NbRu₃, thin (0001)-oriented layer, about 9 Å thick by HSE06 hybrid DFT → WF 4.44 eV
Co₂Ga₂Ge (P3̄m1), (101̄0) surface, 6.8 Å film by r2SCAN meta-GGA → WF 4.58 eV
MnCuGa, (11-20) film, about 8 Å thick by r2SCAN meta-GGA → WF 4.66 eV
ScAu₂Zn₂Ga (P3̄m1), (112̄0) surface, 4.5 Å film by GGA-PBEsol → WF 4.28 eV
BaCu₂Al (P6₃/mmc), (101̄0) surface, 7.4 Å film by GGA-PBEsol → WF 3.19 eV
YAu2Al2 (I4/mmm), (100) surface, 8.2 Å film by TM → WF 4.21 eV
Rh₃Ni₇ (C2/m), (110) surface, 13.8 Å film by r2SCAN meta-GGA (remark: doubtful) → WF 4.68 eV
Ti4GaC2As (P-6m2), (11-20) surface, 4.6 Å film by HSE06 hybrid DFT → WF 3.94 eV
TiZnGa (P6̄m2), (112̄0) surface, 8.4 Å film by r2SCAN+SOC → WF 4.63 eV
Ag₄Zn₂Ga₅ (C2/m), (110) surface, 8.7 Å film by HSE06 hybrid DFT → WF 4.16 eV
Li₂CdGe (Fm3̄m), (110) surface, 6.7 Å film by DFT-LDA → WF 4.13 eV
PdAg4Sn, (100) film, about 9 Å thick (on the ordered crystal's own axes) by r2SCAN meta-GGA (remark: doubtful) → WF 4.18 eV
Ag3Cu2 (P4/nmm), (101) surface, 11.2 Å film by r2SCAN+D3(BJ)-ATM → WF 4.24 eV
ZnAl₃ (P4/mmm), (110) surface, 4.0 Å film by rMS-RPBEl → WF 4.26 eV
MgPt₂Al (I4/mmm), (100) surface, 8.2 Å film by vdW-DF3-opt2 → WF 4.68 eV
CaPt₂AlSi (P4/nmm), (100) surface, 8.3 Å film by GGA-PBEsol → WF 4.01 eV
NiTi (Pnma), (001) surface, 10.1 Å film by GGA-PBEsol → WF 3.80 eV
CaZr₅N₆, thin (010)-oriented layer, about 15 Å thick ({110} on the underlying cubic axes), with As for the outermost N by r2SCAN meta-GGA → WF 4.53 eV
Au₃CuGa₂ (Pmmn), (001) surface, 10.8 Å film by AM05 → WF 4.31 eV
YCo₂Ge₂ (P4/nmm), (100) surface, 4.0 Å film by DFT-LDA → WF 4.39 eV
TiNb₂Sn (F4̄3m), (110) surface, 9.3 Å film by GGA-PBEsol → WF 4.34 eV
KAgF₃ (Pnma), (100) surface, 12.3 Å film by r2SCAN meta-GGA → WF 6.31 eV
Ti5In4Al (P4/mmm), (101) surface, 5.8 Å film by r2SCAN meta-GGA → WF 3.60 eV
CaPb (P4/mmm), (110) surface, 20.1 Å film by r2SCAN meta-GGA → WF 3.02 eV
Pt8Te (I4/mmm), (001) surface, 5.9 Å film by GGA-PBEsol → WF 5.50 eV
Y₂RhAl₄Ge₂ (I4/mmm), (100) surface, 6.2 Å film by r2SCAN meta-GGA → WF 4.10 eV
Nb₂CoSi₂ (C2/m), (010) surface, 7.3 Å film by SG4 → WF 4.45 eV
HfGaAl (P4/nmm), (100) surface, 5.8 Å film by DFT-LDA → WF 4.34 eV
BaSrPt2Ga2 (P-3m1), (11-20) surface, 6.5 Å film by optB88-vdW → WF 3.19 eV
Ta₄GaGeC₂ (P6̄m2), (112̄0) surface, 4.7 Å film by HSE06 hybrid DFT (remark: doubtful: the k-mesh, or the interpolation on it, may be too coarse) → WF 4.03 eV
LaPt₃Al₂ (Cmcm), (110) surface, 12.7 Å film by SCAN+rVV10 → WF 3.89 eV
IrCo₂Cu₂Al₅ (C2/m), (010) surface, 6.0 Å film by BLYP → WF 4.04 eV